Computed values

- Mo$_{2}$N (dimolybdenum nitride) (space group I4$_{1}$/amd, No. 141), W diffusing interstitially: optB86b-vdW on r2SCAN geometries (remark: not checked against measurements; the host's order may not be its lowest; the perfect host can distort, which makes this less sure; a lower, rearranged form of the interstitial may be missing; a lower path may be missing) diffusion barrier along [010] 0.74 eV, upper bound on the 3D migration barrier 0.83 eV, solution energy at the highest saddle point, relative to bulk W 7.46 eV, E$_{m}$ for the direct interstitial mechanism, solute never residing on a host site 0.54 eV
- fcc cobalt metal, Co diffusion via vacancies, path: a nearest-neighbour hop: DFT-PBEsol migration barrier 1.12 eV
- TiN (space group Fm-3m), Ni migration by the interstitial mechanism: DFT (r2SCAN) (remark: not checked against measurements) migration barrier in all three dimensions 1.22 eV, solution energy at the highest saddle point, relative to bulk Ni 7.34 eV
- ordered Hf$_{0.5}$Zr$_{0.5}$O$_{2}$ (space group Pc, No. 7), Au diffusing interstitially, an ordered alloy, path: the lowest for long-range travel along one line, charge +3: DFT (r2SCAN) (remark: depends on the cell's size; not checked against measurements) migration barrier 1.87 eV
- TaB$_{2}$ (tantalum diboride) (space group P6/mmm, No. 191), Al diffusing interstitially: DFT (r2SCAN) (remark: not checked against measurements; the ideal crystal is unstable in this method) barrier to migration parallel to the (001) plane 3.28 eV, upper bound on the 3D migration barrier 4.41 eV, solution energy at the highest saddle point, relative to bulk Al 11.40 eV, true interstitial energy above the ground-state configuration on a host lattice site 2.94 eV, E$_{m}$ for the direct interstitial mechanism, solute never residing on a host site 1.07 eV
- Ti$_{2}$AlN (titanium aluminum nitride) (space group P6$_{3}$/mmc, No. 194), Co diffusing by the vacancy mechanism, Al-site substitutional–vacancy pair, vacancy also on the Al site: RPBE on r2SCAN geometries (remark: not checked against measurements; activation energies built on it missed their lab check) barrier to migration parallel to the (001) plane 0.75 eV, highest saddle-point energy for solute jumps, relative to the most stable solute–vacancy pair 0.62 eV
- TaC (tantalum(IV) carbide) (space group Fm$\bar{3}$m, No. 225), Mo diffusing interstitially: PBEsol on r2SCAN geometries (remark: not checked against measurements) migration barrier in all three dimensions 0.52 eV, solution energy at the highest saddle point, relative to bulk Mo 11.37 eV
- MnP-type nickel monosilicide, H diffusing interstitially, path: the lowest for long-range travel along one line: RPBE (remark: not checked against measurements) migration barrier 0.28 eV, migration volume (positive if pressure raises the barrier) 1.8 Å^3, dE_m/dε for in-plane biaxial strain, (001) plane (ε > 0 in tension) 17 meV/%, dE_m/dε (uniaxial stress ∥ [100], tensile ε > 0) 18 meV/%
- germanium-I, Mn diffusing interstitially, path: the lowest for long-range travel, charge +2: hybrid DFT (HSE06) migration barrier 0.60 eV
- Al vacancy on the Al/Ni-terminated (110) surface of CsCl-type NiAl, ideal bulk-truncated surface: DFT-PBEsol (remark: the same calculation in r2SCAN missed its lab check on pure metals' adatoms) diffusion barrier E$_{m}$ along [001] 1.11 eV, ΔE$_{f}$ + ΔE$_{m}$ for diffusive transport along [001], stoichiometric crystal at 300 °C 2.82 eV, diffusion barrier E$_{m}$ perpendicular to [001] 1.78 eV, effective diffusion barrier across [001], formation energy plus migration barrier, stoichiometric crystal at 300 °C 3.48 eV
- diffusion of the Si self-interstitial along the Σ11 (113)[1-10] symmetric tilt grain boundary in fluorite NiSi2: DFT-PBEsol (remark: not checked against measurements) diffusion barrier along [1$\bar{1}$0] 1.32 eV, diffusion barrier along [33$\bar{2}$] 1.68 eV
- beta-gallium sesquioxide (space group C2/m, No. 12), Mn diffusing interstitially, path: the lowest for long-range travel along one line, charge +3: DFT-PBEsol (remark: not checked against measurements) migration barrier 0.47 eV